Calculated properties

- Ta6BCN [P312]: r2SCAN meta-GGA bulk modulus 265 GPa
- Mn3In3TiSbO12 [P2_13]: r2SCAN+U bulk modulus 153 GPa
- Li2Cr2O7 [Fdd2]: r2SCAN+rVV10 bulk modulus 46 GPa
- La2OsPtAl2 [Pmc21]: r2SCAN meta-GGA bulk modulus 97 GPa
- La2NiGaO6 [C2/m]: r2SCAN+U bulk modulus 166 GPa
- Zr2IrPtAuHg [Amm2]: r2SCAN meta-GGA bulk modulus 170 GPa
- chalcopyrite BeGeAs2: r2SCAN+rVV10 bulk modulus 79 GPa
- selenious anhydride [I4/m]: r2SCAN+rVV10 bulk modulus 15 GPa
- K5Ba3Bi4Hf4O24 [P-43m]: DFT-LDA bulk modulus 156 GPa
- BaCu2O4 [I41/a]: r2SCAN meta-GGA bulk modulus 115 GPa
- TmPt [P6_3/mmc]: r2SCAN meta-GGA bulk modulus 116 GPa
- UNi2P2 [I4/mmm]: r2SCAN meta-GGA bulk modulus 134 GPa
- Li2AuSc2O4Cl [R-3m]: r2SCAN meta-GGA bulk modulus 101 GPa
- GaSiAs [Pmn2_1]: r2SCAN meta-GGA bulk modulus 79 GPa
- Y2BiO2 [I4/mmm]: r2SCAN meta-GGA bulk modulus 76 GPa
- Ba38O39 [I4/m]: r2SCAN meta-GGA bulk modulus 70 GPa
- Cu2ZnSnTeSe3 [Cm]: r2SCAN+rVV10 bulk modulus 64 GPa
- Ta2Nb4SbS7 [Pm]: r2SCAN meta-GGA bulk modulus 81 GPa
- SrH2Te2O8 [P2_1/c]: r2SCAN meta-GGA bulk modulus 60 GPa
- Ni7Ti9O24 [P1]: r2SCAN+U bulk modulus 199 GPa
- Ni3Mn2Mo3N8 [Cm]: r2SCAN meta-GGA bulk modulus 266 GPa
- Na2Ti4Nb5N11 [P-6m2]: r2SCAN meta-GGA bulk modulus 225 GPa
- CdZr4N3 [P6_3/mmc]: r2SCAN meta-GGA bulk modulus 173 GPa
- AcBN2 [R-3c]: r2SCAN+rVV10 bulk modulus 134 GPa
- K2VSbSe2S3 [Pm]: r2SCAN+rVV10 bulk modulus 15 GPa
- RhAuSn2 [C2/m]: r2SCAN meta-GGA bulk modulus 120 GPa
- Cs20Li2Cu8TiNb8MoTe40 [C2]: r2SCAN meta-GGA bulk modulus 13 GPa
- NiPt2Sn6 [Immm]: r2SCAN meta-GGA bulk modulus 101 GPa
- CoTcN2 [P-6m2]: r2SCAN meta-GGA bulk modulus 251 GPa
- KYCdSeS2 [R3m]: r2SCAN+rVV10 bulk modulus 48 GPa
- LaCeTiO5 [P21/m]: r2SCAN meta-GGA bulk modulus 118 GPa
- RbLa4InTe4 [C2/m]: r2SCAN+rVV10 bulk modulus 40 GPa